formula, space group, method, V/N [Å3/atom]
NiPt2IrSi4, Pm, DFT (PBEsol), 14.0